Simulation summary

crystal	space group	case	method	remark	ΔE_sub [eV]
HfZrTi2N4	Cmmm	W substituting for Hf, 1 in 4	MACE-MPA-0 (machine-learned potential)	-	3.2
willemite-II silicon nitride	No. 220	Ce(Si), 1/24 substitution	r²SCAN+D3(BJ)	-	1.9
rhombohedral Cd1 F4 Sr1	No. 166	Ag(Sr), 1/4 substitution	DFT (PBEsol)	-	9.0
rhombohedral barium hexafluorostannate (BaSnF₆)	No. 148	In(Sn), 1/4 substitution	DFT (PBEsol)	-	3.9
monoclinic ordered K₀.₂Na₀.₈Cl	No. 12	Li(Na) (site 1 of 2), 1/12 substitution	DFT (PBE)	doubtful: it relaxed to a cell whose proportions differ from the given one's by over 8%	0.2
germanium selenide (GeSe)	-	Cl(Se) in a sheet, -1% in-plane biaxial strain, 1 in 16 substituted	PBE+D3(BJ)	doubtful: it includes the strain energy of another functional's geometry	0.5
trigonal Hf1 S1 Se1	No. 164	Bi(Hf) (next to 6 Se), 1/12 substitution	WC	doubtful: it includes the strain energy of another functional's geometry	4.1
trigonal Ge3 Si2 Sn1	No. 156	As(Ge) (next to 1 Si and 3 Sn), 1/12 substitution	PET-OMat-S (machine-learned potential)	-	-0.1
Ni2Al5	P63/mmc	Ag substituting for Ni (9-fold site), 1 in 8	MACE-MPA-0 (machine-learned potential)	-	2.7
hexagonal LaCl3	P63/m	Br substituting for Cl, 1 in 18	DFT (PBEsol)	doubtful: it includes the strain energy of another functional's geometry	0.4
orthorhombic ordered Ta₀.₂₅Nb₀.₇₅O₂	No. 65	N(O) (site 2 of 3), 1/16 substitution	DFT (PBEsol)	doubtful: it includes the strain energy of another functional's geometry	2.4
HfCoNiSi2	C2/m	Ga substituting for Si (next to 3 Co, 1 Ni and 1 Si), 1 in 12	DFT (PBEsol)	-	1.2
face-centered cubic technetium	-	Mo(Tc), 1/27 substitution	PET-OMat-S (machine-learned potential)	-	0.3
trigonal ordered In₀.₇₅Ga₀.₂₅Se	No. 156	Cl(Se) (site 1 of 4), 1/16 substitution	PBE+D3(BJ)	-	0.2
orthorhombic ordered Sn₀.₅Ge₀.₅	No. 44	P(Ge) (site 3 of 5), 1/15 substitution	MACE-MPA-0 (machine-learned potential)	-	0.1
Ga2SeS	P3m1	Te substituting for S (site 1 of 2), 1 in 8	r²SCAN+D3(BJ)	doubtful: it includes the strain energy of another functional's geometry	1.0
trigonal Br1 Cl2 Li3	No. 156	S(Br) (site 2 of 2), 1/8 substitution	PET-OMat-S+D3(BJ) (machine-learned potential)	-	2.7
Heusler TiCo2Sn	Fm-3m	Zn substituting for Co, 1 in 16	SCAN	doubtful: it includes the strain energy of another functional's geometry	1.4
tetragonal ordered Ge₀.₁₂₅Si₀.₈₇₅	No. 111	P(Ge), (001)-oriented, in-plane biaxial strain of -2.25%, 1 of 4 sites doped	DFT (PBEsol)	-	-0.1
tetragonal ordered Al₀.₅Ga₀.₅As	No. 123	Si(Al), 1/8 substitution	RPBE	doubtful: it includes the strain energy of another functional's geometry	0.9
NbW2CN2	P3m1	Ti substituting for Nb, 1 in 4	SevenNet-l3i5 (machine-learned potential)	-	-1.8
rhombohedral aluminum selenide (Al₂Se₃)	No. 146	As(Se) (site 2 of 4), 1/24 substitution	SevenNet-0 (machine-learned potential)	-	1.0
rock-salt ZrN	Fm-3m	Ti substituting for Zr, 1 in 16	MACE-MPA-0 (machine-learned potential)	-	0.3
MoS2	-	Bi substituting for Mo in a sheet, 1 in 12	PET-OMat-S (machine-learned potential)	-	5.3
platinum (Pt)	-	Cu(Pt), 1/27 substitution	DFT (PBE)	-	-0.5
HfNbCN	R3m	Mo substituting for Hf, 1 in 7	DFT-LDA	-	2.7
YSc2InN4	I4/mmm	Hf substituting for Sc, 1 in 8	PET-OMat-S (machine-learned potential)	-	-0.1
antifluorite Rb2Te	Fm-3m	S substituting for Te, 1 in 8	SevenNet-0 (machine-learned potential)	-	0.2
rhombohedral ordered GeS₀.₂₅Se₀.₅Te₀.₂₅	No. 160	Cl(Se) (site 1 of 2), 1/8 substitution	DFT (PBEsol)	doubtful: it includes the strain energy of another functional's geometry	0.4
orthorhombic Al1 O4 V2	No. 74	Mn(V) (6-fold site), 1/8 substitution	DFT (PBEsol)	-	1.3
triclinic ordered Si₀.₅Ge₀.₃₇₅Sn₀.₁₂₅	No. 1	Sb(Sn), 1/4 substitution	LAK	doubtful: it includes the strain energy of another functional's geometry	0.7
rhombohedral potassium niobate	No. 160	W(Nb), 1/7 substitution	DFT (PBEsol)	-	1.9